Crystal; Symmetry; Theory; Result
cobalt trifluoride; C2/c; r2SCAN+U; "frozen-geometry energy gain of ferromagnetic over antiparallel order -140.0 meV per magnetic atom; Δ(E_↑↓ − E_↑↑) per 1% increase in cell volume -2.91 meV per magnetic atom; volume change on going from antiparallel to parallel spin order -3.34 %; ratio of magnetic moment magnitudes, parallel to antiparallel spin order 1.02"
silver aluminum chromium oxide Ag2AlCrO4; P-3m1; r2SCAN+U; "frozen-geometry energy gain of ferromagnetic over antiparallel order -26.4 meV per magnetic atom; Δ(E_↑↓ − E_↑↑) per 1% increase in cell volume 4.35 meV per magnetic atom; volume change on going from antiparallel to parallel spin order 0.45 %; ratio of magnetic moment magnitudes, parallel to antiparallel spin order 1.02; relative reduction in EFM − E_AFM at ΔV/V = +1% 16.5 %; E(FM) − E(AFM) with both orders on one fixed structure 26 meV per magnetic atom"
copper iron fluoride CuFeF6; P21/c; r2SCAN+U; "frozen-geometry energy gain of ferromagnetic over antiparallel order -255.2 meV per magnetic atom; Δ(E_↑↓ − E_↑↑) per 1% increase in cell volume -5.94 meV per magnetic atom; ratio of magnetic moment magnitudes, parallel to antiparallel spin order 1.04"
nickel iron fluoride NiFeF6; P-1; r2SCAN+U; "frozen-geometry energy gain of ferromagnetic over antiparallel order -34.9 meV per magnetic atom; Δ(E_↑↓ − E_↑↑) per 1% increase in cell volume 0.02 meV per magnetic atom; volume change on going from antiparallel to parallel spin order 0.02 %; ratio of magnetic moment magnitudes, parallel to antiparallel spin order 1.01"
intermetallic CoPd; P4/mmm; r2SCAN meta-GGA; "frozen-geometry energy gain of ferromagnetic over antiparallel order 77.6 meV per magnetic atom; Δ(E_↑↓ − E_↑↑) per 1% increase in cell volume -2.16 meV per magnetic atom; volume change on going from antiparallel to parallel spin order -0.69 %; ratio of magnetic moment magnitudes, parallel to antiparallel spin order 1.16"
nickel copper hydride Ni3CuH2; Cmmm; r2SCAN meta-GGA; "frozen-geometry energy gain of ferromagnetic over antiparallel order 7.4 meV per magnetic atom; Δ(E_↑↓ − E_↑↑) per 1% increase in cell volume 0.36 meV per magnetic atom; ratio of magnetic moment magnitudes, parallel to antiparallel spin order 2.07; volume change on going from antiparallel to parallel spin order 0.06 %"
cobalt chromium oxide CoCrO3; R-3; r2SCAN+U; "frozen-geometry energy gain of ferromagnetic over antiparallel order -62.9 meV per magnetic atom; Δ(E_↑↓ − E_↑↑) per 1% increase in cell volume 3.40 meV per magnetic atom; volume change on going from antiparallel to parallel spin order 0.51 %; ratio of magnetic moment magnitudes, parallel to antiparallel spin order 1.07; relative reduction in EFM − E_AFM at ΔV/V = +1% 5.4 %; E(FM) − E(AFM) with both orders on one fixed structure 63 meV per magnetic atom"
nickel hydride Ni4H; Pm-3m; r2SCAN meta-GGA; "frozen-geometry energy gain of ferromagnetic over antiparallel order 45.4 meV per magnetic atom; Δ(E_↑↓ − E_↑↑) per 1% increase in cell volume 0.39 meV per magnetic atom; volume change on going from antiparallel to parallel spin order 0.26 %; ratio of magnetic moment magnitudes, parallel to antiparallel spin order 1.96"